First-principles data

1. Pd₁₄Ni₆Sb₇ (space group R-3): DFT-PBE ΔEf -0.28 eV atom⁻¹
2. Cu₆In₂BiSb (space group P-6m2): DFT-r2SCAN ΔEf 0.19 eV atom⁻¹